| Crystal | Case | Method | Remark | Result |
|---|---|---|---|---|
| amorphous SiO2 surface bearing 4.1 OH groups per nm² | reaction O-[C3H9Si]* + MoCl5 → O-MoCl4* + [C3H9Si]Cl at a full inhibitor layer of (dimethylamino)trimethylsilane (bound by SiMe3(NMe2) + H* → SiC3H9* + C2H7N; 2.8 per nm²), 1.45 nm² cell, gas at 10 Pa | transition-state theory on optB88-vdW//r2SCAN+rVV10 | not checked against measurements; one patch of a glass that a learned potential made; the slab has a lower form; with estimated vibrations | common logarithm of the net per-site reaction rate in s⁻¹ at 250 °C, competition from other reactions ignored -9.6; common logarithm of the net per-site reaction rate in s⁻¹ at 400 °C, competition from other reactions ignored -7.6; common logarithm of the net per-site reaction rate in s⁻¹ at 550 °C, competition from other reactions ignored -6.3 |
| bare Ru(0001) | reaction Ru(EtCp)2 → C14H17Ru* + H* (by C-H scission; Ru(EtCp)2 = bis(ethylcyclopentadienyl)ruthenium) at a full inhibitor layer of CF3COOH (bound by CF3COOH → C2O2F3* + ½ H2; 6.3 per nm²), 1.57 nm² cell, gas at 10 Pa | transition-state theory on r2SCAN+rVV10 | not checked against measurements; from a constrained structure, not a true saddle; the final products' energy is unknown; the inhibitors move aside, over an unknown barrier; with estimated vibrations | common logarithm of the net per-site reaction rate in s⁻¹ at 150 °C, competition from other reactions ignored -39.3; common logarithm of the net per-site reaction rate in s⁻¹ at 250 °C, competition from other reactions ignored -32.1; common logarithm of the net per-site reaction rate in s⁻¹ at 350 °C, competition from other reactions ignored -27.1 |